Computed values

## hydroxylated monoclinic HfO2(-111), with 2.3 terminal OH and 2.3 bridging OH per nm², surface Hf atom (bonded to 6 O, and to Cl of the adsorbate; 1.9 Å below the adsorbate-free surface's top heavy atom; one of 2 alike) beside intact adsorbed BCl3, coverage 0.76 per nm²
r²SCAN ΔSCF on r²SCAN+rVV10 geometries results
remark: its lab check passed, but had no case like this; a bond of the surface opens; less sure for a transition metal in a compound
core-level Hf 4f7/2 binding-energy shift (relative to the substrate's own line): 0.07 eV
initial-state part of the Hf 4f7/2 shift (relative to the substrate's own line): 0.03 eV
final-state (screening) part of the Hf 4f7/2 shift (relative to the substrate's own line): 0.04 eV

## α-cristobalite SiO2(101) with 4.9 single silanols per nm², Hf atom (in C12H16HfN; bonded to N and 10 C, and to O of the surface) of the adsorbed product of the step O-Hf(MeCp)2(OMe)* + NH3 → O-Hf(MeCp)2(NH2)* + MeOH (earlier: Hf(MeCp)2Me(OMe) binds at O-H and loses Me as CH4), coverage 0.61 per nm²
HSE06 ΔSCF on r²SCAN+rVV10 geometries results
remark: not checked against measurements; the product may have lower forms; less sure for a transition metal in a compound
core-level Hf 4f7/2 binding-energy shift (relative to Hf bonded to O and 11 C in gaseous Hf(MeCp)2Me(OMe)): 0.80 eV